SCAN predicts that GaAlN2 in P3m1 (remark: doubtful: it includes the strain energy of another functional's geometry) has an energy per atom referenced to the C2/m structure of -193.4 meV per atom.

DFT-LDA predicts that Bi2O2Se in I4/mmm has a compression modulus of 94 GPa.